{"formula": "gaseous Ta(CH2SiMe3)Cl4⁻", "case": "doublet, anion of: tetrachloro(trimethylsilylmethyl)tantalum", "xc": "ωB97X-D3(BJ)", "lowest Hirshfeld spin population (N_α − N_β) on one Cl atom": 0.00, "highest chlorine atomic spin population (Hirshfeld)": 0.07}